Simulation summary

1. KAg (P4/mmm): RPBE (remark: doubtful: the cell and its end members may not have kept one structure) ΔH_mix from the Fm-3m end members K and Ag 18.20 meV per atom